First-principles data

Compound & System & Functional & Remark & Change in E_ads with respect to the pristine surface (positive = less strongly bound) [eV] \\
\hline
Mo(N(CH3)2)4 adsorbed on Mo(110) precovered with 3.4 C2H5 per nm² & A = 1.75 nm² & r2SCAN+rVV10//rev-vdW-DF2 & the same calculation in rev-vdW-DF2 missed its lab check on clean surfaces; an adsorbed state may be short-lived & 1.74 \\
H/Ru(0001) (EtCp precoverage 2.5 nm⁻²) & A = 1.59 nm² & rev-vdW-DF2 & this method missed its lab check on clean surfaces; the clean surface's cell may differ in width & 0.08 \\
CH2CHCH2O adsorbed on Rh(111) precovered with 5.7 CO per nm² & 1.57 nm² cell & rev-vdW-DF2 & this method missed its lab check on clean surfaces; the clean surface's cell may differ in width & -0.24 \\